Formula & Space group & Functional & Remark & Electron band mass [m_e] \\
\hline
trigonal TiSiC2 & P3m1, #156 & DFT-LDA & doubtful & 0.67 \\